Computed values

At the scalar-relativistic LDA level, the magnesium–titanium neutral-atom pair in isolation (zero of energy at infinitely separated atoms, lowest electronic state obtained) (remark: not checked against measurements) shows a pair potential V(r) at r = 0.45 Å of 808.8 eV, a pair potential V(r) at r = 0.5 Å of 590.5 eV, a pair potential V(r) at r = 0.6 Å of 338.8 eV, a pair potential V(r) at r = 0.7 Å of 213.0 eV, a pair potential V(r) at r = 0.8 Å of 143.4 eV and a pair potential V(r) at r = 0.9 Å of 98.60 eV.
According to scalar-relativistic MP2, the hydrogen–boron neutral-atom pair in isolation (zero of energy at infinitely separated atoms, lowest electronic state obtained) (remark: not checked against measurements) has a pair potential V(r) at r = 0.05 Å of 1125.8 eV, a pair potential V(r) at r = 0.07 Å of 733.5 eV, a pair potential V(r) at r = 0.1 Å of 452.9 eV, a pair potential V(r) at r = 0.125 Å of 330.1 eV, a pair potential V(r) at r = 0.15 Å of 252.9 eV and a pair potential V(r) at r = 0.2 Å of 162.9 eV.
According to scalar-relativistic LDA, the arsenic–tin neutral-atom pair in isolation (zero of energy at infinitely separated atoms, lowest electronic state obtained) (remark: not checked against measurements) has a pair potential V(r) at r = 0.7 Å of 792.8 eV, a pair potential V(r) at r = 0.8 Å of 484.2 eV, a pair potential V(r) at r = 0.9 Å of 294.1 eV, a pair potential V(r) at r = 1 Å of 179.9 eV, a pair potential V(r) at r = 1.1 Å of 112.0 eV and a pair potential V(r) at r = 1.2 Å of 70.75 eV.
According to scalar-relativistic CCSD(T), an isolated pair of neutral Ca and Te atoms (lowest electronic state found, relative to the separate atoms) (remark: not checked against measurements) has a pair potential V(r) at r = 2 Å of 2.797 eV, a pair potential V(r) at r = 2.2 Å of -0.310 eV and a pair potential V(r) at r = 2.4 Å of -1.748 eV.
According to scalar-relativistic PBE0, an isolated pair of neutral He and Cs atoms (lowest electronic state found, relative to the separate atoms) (remark: not checked against measurements) has a pair potential V(r) at r = 0.8 Å of 70.85 eV, a pair potential V(r) at r = 0.9 Å of 47.63 eV, a pair potential V(r) at r = 1 Å of 33.17 eV, a pair potential V(r) at r = 1.1 Å of 23.77 eV, a pair potential V(r) at r = 1.2 Å of 17.35 eV and a pair potential V(r) at r = 1.3 Å of 12.76 eV.
According to scalar-relativistic ωB97M-V, the chromium–nickel neutral-atom pair in isolation (zero of energy at infinitely separated atoms, lowest electronic state obtained) (remark: not checked against measurements) has a pair potential V(r) at r = 1.2 Å of 23.12 eV, a pair potential V(r) at r = 1.3 Å of 13.87 eV, a pair potential V(r) at r = 1.4 Å of 8.219 eV, a pair potential V(r) at r = 1.5 Å of 4.807 eV, a pair potential V(r) at r = 1.6 Å of 2.731 eV and a pair potential V(r) at r = 1.8 Å of 0.579 eV.
According to scalar-relativistic CCSD(T), the carbon–iridium neutral-atom pair in isolation (zero of energy at infinitely separated atoms, lowest electronic state obtained) (remark: not checked against measurements) has a pair potential V(r) at r = 0.5 Å of 705.1 eV, a pair potential V(r) at r = 0.6 Å of 392.1 eV and a pair potential V(r) at r = 0.7 Å of 220.7 eV.
According to scalar-relativistic LDA, the yttrium–osmium neutral-atom pair in isolation (zero of energy at infinitely separated atoms, lowest electronic state obtained) (remark: not checked against measurements) has a pair potential V(r) at r = 0.35 Å of 9979.5 eV, a pair potential V(r) at r = 0.4 Å of 6857.0 eV, a pair potential V(r) at r = 0.45 Å of 4814.6 eV, a pair potential V(r) at r = 0.5 Å of 3402.2 eV, a pair potential V(r) at r = 0.6 Å of 1798.6 eV and a pair potential V(r) at r = 0.7 Å of 1028.6 eV.
At the scalar-relativistic PBE0 level, the manganese–yttrium neutral-atom pair in isolation (zero of energy at infinitely separated atoms, lowest electronic state obtained) (remark: not checked against measurements) shows a pair potential V(r) at r = 2 Å of 0.481 eV and a pair potential V(r) at r = 2.2 Å of -0.023 eV.
At the scalar-relativistic PBE0 level, the sodium–lead neutral-atom pair in isolation (zero of energy at infinitely separated atoms, lowest electronic state obtained) (remark: not checked against measurements; lacks spin-orbit coupling, which matters here) shows a pair potential V(r) at r = 2.6 Å of -0.882 eV.
According to scalar-relativistic Hartree-Fock, the boron–copper neutral-atom pair in isolation (zero of energy at infinitely separated atoms, lowest electronic state obtained) (remark: not checked against measurements) has a pair potential V(r) at r = 1.4 Å of 3.229 eV, a pair potential V(r) at r = 1.5 Å of 1.800 eV and a pair potential V(r) at r = 1.6 Å of 0.844 eV.
At the scalar-relativistic Hartree-Fock level, the zirconium–iodine neutral-atom pair in isolation (zero of energy at infinitely separated atoms, lowest electronic state obtained) (remark: not checked against measurements) shows a pair potential V(r) at r = 0.8 Å of 629.8 eV, a pair potential V(r) at r = 0.9 Å of 402.1 eV, a pair potential V(r) at r = 1 Å of 268.9 eV, a pair potential V(r) at r = 1.1 Å of 184.9 eV, a pair potential V(r) at r = 1.2 Å of 129.0 eV and a pair potential V(r) at r = 1.3 Å of 89.41 eV.
At the scalar-relativistic LDA level, the argon–manganese neutral-atom pair in isolation (zero of energy at infinitely separated atoms, lowest electronic state obtained) (remark: not checked against measurements) shows a pair potential V(r) at r = 1.8 Å of 2.749 eV, a pair potential V(r) at r = 2 Å of 1.242 eV, a pair potential V(r) at r = 2.2 Å of 0.605 eV, a pair potential V(r) at r = 2.4 Å of 0.314 eV, a pair potential V(r) at r = 2.6 Å of 0.162 eV and a pair potential V(r) at r = 2.8 Å of 0.071 eV.
According to scalar-relativistic MP2, the nitrogen–strontium neutral-atom pair in isolation (zero of energy at infinitely separated atoms, lowest electronic state obtained) (remark: not checked against measurements) has a pair potential V(r) at r = 1.8 Å of -0.593 eV and a pair potential V(r) at r = 2 Å of -0.708 eV.
According to scalar-relativistic r2SCAN, the hydrogen–cobalt neutral-atom pair in isolation (zero of energy at infinitely separated atoms, lowest electronic state obtained) (remark: not checked against measurements; r2SCAN's free Co atom has a configuration that isn't the lowest in CCSD(T)) has a pair potential V(r) at r = 0.35 Å of 172.1 eV, a pair potential V(r) at r = 0.4 Å of 118.0 eV, a pair potential V(r) at r = 0.45 Å of 82.72 eV, a pair potential V(r) at r = 0.5 Å of 59.22 eV, a pair potential V(r) at r = 0.6 Å of 31.76 eV and a pair potential V(r) at r = 0.7 Å of 17.52 eV.
According to scalar-relativistic CCSD(T), the chromium–tin neutral-atom pair in isolation (zero of energy at infinitely separated atoms, lowest electronic state obtained) (remark: not checked against measurements) has a pair potential V(r) at r = 0.7 Å of 606.1 eV, a pair potential V(r) at r = 0.8 Å of 370.9 eV, a pair potential V(r) at r = 0.9 Å of 240.1 eV, a pair potential V(r) at r = 1 Å of 160.4 eV, a pair potential V(r) at r = 1.1 Å of 106.9 eV and a pair potential V(r) at r = 1.2 Å of 71.16 eV.